{"formula": "ordered Al0.5Ga0.5P", "sg": "P-4m2", "xc": "PBEsol", "hole effective mass mh* harmonically averaged over directions [m_e]": 0.269, "VRH shear modulus G [GPa]": 49.18, "Hill-averaged Young's modulus [GPa]": 124.0, "elastic constant C11 [GPa]": 161.6, "elastic constant C12 [GPa]": 34.19}
{"formula": "2H-tin(IV) sulfide", "case": "biaxially strained by -3% in the (0001) plane", "xc": "PBE+rVV10L", "hole effective mass mh* harmonically averaged over directions [m_e]": 0.562, "strain energy [meV atom⁻¹]": 20.58, "mean in-plane normal stress in the tension-positive convention [GPa]": -4.830}
{"formula": "rock salt magnesium sulphide", "sg": "Fm-3m", "case": "biaxially strained by +1% in the (001) plane", "xc": "MS2", "hole effective mass mh* harmonically averaged over directions [m_e]": 0.533, "strain energy [meV atom⁻¹]": 1.620, "mean in-plane normal stress in the tension-positive convention [GPa]": 1.645}
{"formula": "delafossite silver indium oxide", "sg": "R-3m", "case": "biaxially strained by +2.4% in the (0001) plane", "xc": "PBEsol", "remark": "doubtful: the gap is so narrow that the bands may be inverted", "hole effective mass mh* harmonically averaged over directions [m_e]": 1.453}
{"formula": "zinc silicon nitride (ZnSiN2)", "sg": "P3m1", "case": "+2% biaxial strain in (0001), no Poisson relaxation", "xc": "PBEsol", "hole effective mass mh* harmonically averaged over directions [m_e]": 0.556, "strain energy [meV atom⁻¹]": 10.12, "mean in-plane normal stress in the tension-positive convention [GPa]": 8.228}
{"formula": "rutile magnesium fluoride", "sg": "P4_2/mnm", "case": "under an applied pressure of 4 GPa", "xc": "PBE", "hole effective mass mh* harmonically averaged over directions [m_e]": 3.073}
{"formula": "ordered Mg0.75Zn0.25O", "sg": "Pm-3m", "case": "-3% biaxial strain in (001), no Poisson relaxation", "xc": "LDA (VWN)", "remark": "doubtful", "hole effective mass mh* harmonically averaged over directions [m_e]": 0.852}
{"formula": "YSc2InN4", "sg": "Cmmm", "xc": "r2SCAN", "remark": "doubtful", "hole effective mass mh* harmonically averaged over directions [m_e]": 0.473}